Simulation summary

Q: What does MACE-MPA-0 (machine-learned potential) give for a neutral O interstitial in Pt3Pd3Zn in P63/m (28-atom cell, from the pure elements)?
A: The formation energy is 0.79 eV.

Task: estimate the PET-OMAD-S (machine-learned potential) result for a neutral vacant tungsten site (Va(W)) (site 3 of 3) in monoclinic W3VS5Se3 in Pm (24-atom cell, from the pure elements) (remark: doubtful: it includes the strain energy of another functional's geometry).
Answer: formation energy 5.74 eV

Task: estimate the DFT-PBEsol result for a neutral Ti vacancy in MgTi2Pd9 in P4/mmm (48-atom cell, from the pure elements).
Answer: formation energy 4.35 eV

Task: estimate the PET-OMat-S (machine-learned potential) result for a neutral Ni vacancy (next to 4 Mn, 4 Ni and 4 Pt) in Mn2FePt2Ni7 in Cmmm (24-atom cell, from the pure elements).
Answer: formation energy 1.58 eV

Q: What does DFT-r2SCAN give for a neutral zirconium-on-yttrium antisite defect (Zr(Y)) in tetragonal yttrium zirconium nitride (YZrN2) in P4/mmm (32-atom cell, from the pure elements)?
A: The formation energy is -0.13 eV.

Task: estimate the DFT-PBEsol result for a neutral vacant tin site (Vac(Sn)) (8-fold site) in shandite Co3Sn2S2 (28-atom cell, from the pure elements).
Answer: formation energy 2.10 eV

Q: What does optB88-vdW give for a neutral vacant gallium site (Vac(Ga)) (4-fold site) in tetragonal Ca2Ir4Ga3Al intermetallic in P-4m2 (30-atom cell, from the pure elements) (remark: doubtful: it includes the strain energy of another functional's geometry)?
A: The formation energy is 1.49 eV.

Q: What does MACE-MPA-0 (machine-learned potential) give for the neutral mercury self-interstitial (Hg(i)) in orthorhombic cadmium mercury telluride (CdHg2Te3) in Pmm2 (24-atom cell, from the pure elements) (remark: doubtful)?
A: The formation energy is 1.22 eV.